## Sc3IrO6 [R-3], -1% biaxial strain in the (0001) plane
SevenNet-l3i5 (machine-learned potential) results
volume per atom: 12.1 Å³/atom